{"formula": "the reaction Ru(EtCp)2* → Ru(EtCp)* + (EtCp)* on Ru(10-15) precovered with 1.2 (EtCp) per nm²", "case": "1.69 nm² cell", "xc": "harmonic transition-state theory on rev-vdW-DF2", "remark": "this method missed its lab check on clean surfaces' barriers; an adsorbate's ring lies on the surface, and has nearly left its metal; an adsorbed state may be short-lived; the barrier may be far too high, as the path may not begin at the reactant's lowest pose; may be too fast, as any rise to the separated fragments isn't counted", "log10 k_fwd (s⁻¹) at 200 °C": 8.6, "log10 k_fwd (s⁻¹) at 300 °C": 9.3, "log10 k_fwd (s⁻¹) at 400 °C": 9.8}
{"formula": "Ir(CH2CHCH2)3* dissociation to Ir(CH2CHCH2)2(CH2CHCH)* + H* on NH/Ir(211) with 7.7 NH species/nm²", "case": "slab cell with a surface area of 1.82 nm²", "xc": "harmonic transition-state theory on rev-vdW-DF2", "remark": "this method missed its lab check on clean surfaces' barriers; the layer rearranges into a higher form than its reference, and a lower one may exist; may be too fast, as any rise to the separated fragments isn't counted", "log10 k_fwd (s⁻¹) at 200 °C": 11.5, "log10 k_fwd (s⁻¹) at 300 °C": 11.7, "log10 k_fwd (s⁻¹) at 400 °C": 11.8, "log10(s_r) at 300 °C, with s_r the reactive sticking coefficient without blocking by the layer": 0.0}
{"formula": "the reaction RhCl(CO)2* + BH2* → Rh(CO)2* + BH2Cl* on Rh(100)", "xc": "harmonic transition-state theory on optB88-vdW//rev-vdW-DF2", "remark": "the same calculation in rev-vdW-DF2 missed its lab check on barriers; only an estimate, as no saddle converged; further bonds break past the saddle", "log10(k_f/s⁻¹) at 200 °C, per site at unit coverages": 1.0, "log10(k_f/s⁻¹) at 300 °C, per site at unit coverages": 3.1, "log10(k_f/s⁻¹) at 400 °C, per site at unit coverages": 4.5, "log10 k_b (s⁻¹ per site, unit coverages) at 300 °C": 9.0}
{"formula": "reaction MoH2Cp2* → MoHCp2* + H* on Mo(321)", "xc": "harmonic transition-state theory on rev-vdW-DF2", "remark": "this method missed its lab check on barriers; an adsorbate's ring lies on the surface, and has nearly left its metal; the barrier may be too low, as DFT didn't follow the whole path; it probably has a faster way to split", "log10 k_fwd (s⁻¹) at 200 °C": 12.9, "log10 k_fwd (s⁻¹) at 300 °C": 12.9, "log10 k_fwd (s⁻¹) at 400 °C": 12.9, "log10 k_b (s⁻¹ per site, unit coverages) at 300 °C": 2.7}